Calculated properties

cubic ZrRu2Si (Fm-3m) (uniaxial [001] strain of -3%, laterally clamped) was studied in WC (remark: doubtful: the gap is so narrow that the bands may be crossed or inverted), where its calculated minimum direct band gap equals 0.150 eV.